DFT results

Q: What does LDA give for carbon diselenide (CSe2) (P63/mmc) (at 4 GPa)?
A: The electronic DOS in a window of about ±0.4 eV centered on the Fermi energy is 0.545 states/eV per atom.

Task: estimate the r2SCAN result for V3CrP4 (Pm) (on the lattice of CrMn3P4).
Answer: electronic DOS in a window of about ±0.2 eV centered on the Fermi energy 0.501 states/eV per atom

Q: What does HSE06 give for PtSnTiS6 (P-31c)?
A: The computed smallest valence-to-conduction band gap at the same k-point is 1.735 eV.

Q: What does M06-SX give for LiRb2AsF6 (Fm-3m) (-2.4% uniaxial strain along [001])?
A: The computed bandgap energy is 6.59 eV.

Task: estimate the HISS result for Fe2BiScO6 (R3) (spins ferromagnetic).
Answer: highest spin magnetic moment among all atomic sites 4.070 Bohr magnetons

Task: estimate the B3LYP result for LaFCl2 (R3m) (+1% uniaxial strain along [1-100]).
Answer: computed bandgap energy 6.33 eV

Task: estimate the HSE06 result for AlAgPtRu (F-43m) (remark: doubtful).
Answer: E_form -0.11 eV per atom

Q: What does OFR2 give for PtMoSi (Cmmm)?
A: The electronic DOS in a window of about ±0.2 eV centered on the Fermi energy is 0.594 states/eV per atom.

Q: What does SOGGA give for manganese(II) hexafluorotitanate (MnTiF6) (Fm-3m)?
A: The arithmetic mean of the Voigt and Reuss shear moduli is 30.13 GPa, the VRH-averaged elastic modulus E is 80.54 GPa, the C11 is 184.2 GPa, the C12 is 31.16 GPa, the C44 is 14.24 GPa and the highest spin magnetic moment among all atomic sites is 4.521 Bohr magnetons.

Q: What does optPBE-vdW give for zircon-type CrLuO4 (no spin)?
A: The electronic DOS in a window of about ±0.4 eV centered on the Fermi energy is 0.781 states/eV per atom.

Q: What does PET-OMat-S (machine-learned potential) give for Hg2CdCo6Si3 (Cmmm)?
A: The arithmetic mean of the Voigt and Reuss shear moduli is 67.88 GPa, the VRH-averaged elastic modulus E is 177.5 GPa, the Poisson's ratio (Hill) is 0.307, the polycrystalline longitudinal sound velocity is 4.908 km/s, the shear sound speed (polycrystalline) is 2.587 km/s and the Debye temperature ΘD from the average sound velocity is 366.4 K.

Task: estimate the PBEsol+SOC result for Gd2BaSe3 (P-3m1) (remark: not the ground state).
Answer: electronic DOS in a window of about ±0.2 eV centered on the Fermi energy 1.263 states/eV per atom, highest spin magnetic moment among all atomic sites 6.611 Bohr magnetons and largest orbital moment magnitude on any atom 0.259 Bohr magnetons